First-principles data

formula  symmetry  system  method  remark  formation energy from the elements [eV atom⁻¹]
Al3 As4 B1 Ga2 N2  Cm  -  PET-MAD-S 1.6 (machine-learned potential)  -  -0.27
Au1 Ba1 Bi1 Sr1  F-43m  -  r²SCAN+rVV10  -  -1.00
As2 Ga2 In1 Sb1  Cm  -  r²SCAN+rVV10+SOC  -  -0.27
F6 Sn1 Sr1  P312  -  MS0  -  -3.09
Li2SrGeSe2S2  Fmm2  -  hybrid DFT (HSE06)  -  -1.31
Pd1 Pt1 Sb1  F-43m  -  PET-MAD-S 1.6 (machine-learned potential)  -  -0.31
C1 Ge1 Si2  Fmm2  -  hybrid DFT (HSE06)  doubtful: it includes the strain energy of another functional's geometry  0.37
InGa5PAs5  P3m1  -  DFT (PBEsol)  -  -0.28
ordered GaP0.4As0.6  R3m  -  r²SCAN+rVV10  -  -0.46
HfMoCN  P31m  -  PET-OMAD-S (machine-learned potential)  -  -0.61
Cl1 Li2 Na1 Se1  I4mm  -  hybrid DFT (HSE06)  -  -1.49
Fe2 In1 Nb1  Fm-3m  -  OFR2  -  0.00
Br4 Cs1 Ge1 Rb1  I4mm  -  hybrid DFT (HSE06)  -  -1.41
ordered Mg0.6Zn0.4Se  I-4m2  -  DFT (r2SCAN)  -  -1.21
Bi1 Cu2 O4 Y1  P-3m1  superlattice with a 1 + 1 repeat  DFT (r2SCAN)  -  -1.77
Pt6Ge2Si  P-62m  -  WC  doubtful: it includes the strain energy of another functional's geometry  -0.48
Cu2 Ga3 Sc1  P6/mmm  -  RPA@r²SCAN  -  -0.28
GaAl2B2Sb5  Imm2  -  DFT (r2SCAN)  -  0.12
Pb1 Se4 Zn3  P-43m  -  DFT (r2SCAN)  -  -0.64
C4 Nb2 Ta1 V1  P3m1  -  r²SCAN+rVV10  -  -0.24
C3 S2 Se1 Y6  C2/m  -  DFT (r2SCAN)  -  -1.55
Ba1 Cl2 N4 Sr3  P1  -  DFT (r2SCAN)  -  -1.38
Nb11 Ni1  Immm  -  hybrid DFT (HSE06)  -  0.01
Au1 Li1 Tl1 Y1  F-43m  -  vdW-DF  -  -0.43
Mg3 Zr1  P4/mmm  -  r²SCAN+rVV10  doubtful: it includes the strain energy of another functional's geometry  0.00
Cu1 Ti1 Zr2  P4/mmm  -  DFT (PBEsol)  -  -0.08
Al1 Au1 Ca1 Mg1  Cmc2_1  -  r²SCAN-L  doubtful: it includes the strain energy of another functional's geometry  -0.52
B4AsP3  Cm  -  DFT (r2SCAN)  -  -0.36
Au1 Sc2 Zn1  Fm-3m  -  PET-OMAD-S (machine-learned potential)  -  -0.62
Al3GaSnAs2Se  Cm  -  optB86b-vdW  doubtful: it includes the strain energy of another functional's geometry  -0.33
Al2 Ga1 Lu1 S6  R3m  -  MACE-MPA-0+D3(BJ) (machine-learned potential)  -  -1.28
ordered Sn0.125Si0.875  Cmm2  -  DFT (PBEsol)  -  0.16